{"formula": "amorphous-phase InGaZnO4", "case": "O atom (neighbours Ga at 1.81 Å (which has 4 O), Ga at 1.86 Å (4 O), In at 2.23 Å (6 O); 2.62 Å from the defect) at an O vacancy (charge +2; the missing O was bonded to 1 In, 1 Ga and 2 Zn; nearest metals Zn at 1.9 Å, Ga at 2.1 Å, Zn at 2.5 Å, In at 3.0 Å and Ga at 3.1 Å), 1 eV broadening applied, energy calibrant: measured ZnO peak", "xc": "r²SCAN with a full core hole", "remark": "such values missed their lab check; a learned potential made the glass", "onset of the O K-edge absorption (where the cross-section reaches 0.25 Mb) [eV]": 532.34, "centroid of the O K-edge absorption (over 528 to 548 eV) [eV]": 538.80, "peak energy of the O K-edge absorption (1st of 3 peaks) [eV]": 534.1, "peak energy of the O K-edge absorption (2nd of 3 peaks) [eV]": 537.5, "peak energy of the O K-edge absorption (3rd of 3 peaks) [eV]": 541.3}